Q: What does PBEsol give for NiPd5Si3 in I-4m2 (-0.5% uniaxial strain along [100])?
A: The density of states within about 0.2 eV of the Fermi level is 0.475 states/eV per atom, the energy relative to the unstrained cell is 0.245 meV/atom and the uniaxial stress, positive in tension is -0.845 GPa.

Q: What does PBEsol give for tetragonal MnNi$_6$Cu in P4/mmm?
A: The density of states within about 0.2 eV of the Fermi level is 1.299 states/eV per atom, the spin polarisation near the Fermi level is -18.52 %, the shear modulus (Hill average) is 98.77 GPa, the Young's modulus (Hill average) is 254.6 GPa, the elastic constant C11 is 276.5 GPa and the elastic constant C12 is 170.7 GPa.

Task: estimate the MS-B86bl result for NiCoAl4 in P3m1 (remark: doubtful).
Answer: density of states within about 0.2 eV of the Fermi level 0.440 states/eV per atom

Task: estimate the r²SCAN+rVV10 result for TaWN in P4/nmm.
Answer: density of states within about 0.2 eV of the Fermi level 0.251 states/eV per atom